| Compound | Space group | System | Theory | d_min(B-Cu) [Å] | Distance between the B atom and the closest Cu site of the perfect lattice [Å] | B hop length [Å] |
|---|---|---|---|---|---|---|
| Cu | Fm-3m, no. 225 | B_i diffusion, at the top of the highest barrier on the 3D diffusion pathway, 6 Cu neighboring B | r2SCAN meta-GGA | 1.82 | 1.27 | 2.53 |